Formula, Symmetry, System, Method, Remark, Substitutional energy [eV]
rock-salt ZnO, Fm-3m, "Rh substituting for Zn, 1 in 16", DFT (r2SCAN), -, 3.5
Mn5Si3-type Zr₅Si₃, "P6₃/mcm, No. 193", "Fe-on-Zr substitution (8-fold site), 1-in-20 replacement", r2SCAN+rVV10, -, 1.6
TaScLa₂O₇, "Imma, No. 74", "Cd-on-Sc substitution, 1-in-4 replacement", DFT (r2SCAN), -, 8.3
Ca3Cu2, P4/mbm, "Pt substituting for Cu, 1 in 12", DFT-PBEsol, -, -1.9
NaGeSbO₅, "C2/c, No. 15", "N-on-O substitution (site 2 of 3), 1-in-20 replacement", N12, doubtful: it includes the strain energy of another functional's geometry, 4.9
CrAgTeF₂, "P2/m, No. 10", "Cl-on-F substitution, 1-in-12 replacement", DFT (r2SCAN), -, 2.4
hcp Al, P63/mmc, "Ga substituting for Al, 1 in 48", DFT (r2SCAN), -, 0.2
Sn3GeSi2N8, R3m, "P substituting for N (next to 2 Si and 2 Sn), 1 in 16", DFT (r2SCAN), -, 2.7